First-principles data

Calculations on tetragonal La₂MgSnO₆ [P4/mmm] with DFT-PBEsol yield an atomic volume of 12.6 Å^3/atom. Calculations on hexagonal B₂NP [P-6m2] with DFT (LDA) yield an atomic volume of 11.8 Å^3/atom.